[r2SCAN+rVV10] substrate-free ZrO2 film with a thickness of 8 cation layers, cut parallel to the (110) plane of the polar Pca21 crystal, polar axis c, with 1 HCl taken up on each face per 37 Å² cell (remark: not checked against measurements; sensitive to the arrangement of H): vacuum-level difference ΔE_vac between the two sides (absolute value) = 0.00 eV, ionization energy shift with respect to the bare film (referenced to the bulk band edge, average of both faces) = 1.93 eV
[HSE06 on r2SCAN+rVV10 geometries] free-standing (001) slab of tetragonal (P42/nmc) Hf0.5Zr0.5O2 with 6 cation layers, indexed on a 3.6 × 3.6 × 5.2 Å cell, Hf and Zr in alternate planes, with 2 H2O taken up on each face per 26 Å² cell (remark: not checked against measurements; it may have no barrier to the lower form; sensitive to the arrangement of H; only metastable): vacuum-level difference ΔE_vac between the two sides (absolute value) = 0.00 eV, ionization energy shift with respect to the bare film (referenced to the bulk band edge, average of both faces) = -1.65 eV